crystal, symmetry, case, theory, calculated largest energy gap near the Fermi level [eV], calculated E_gap (HOMO-LUMO) [eV]
InAlO3, P6_3/mmc, "V_Al^{0} center, 30-atom simulation cell", PBE+D3(BJ), 2.341, 0.000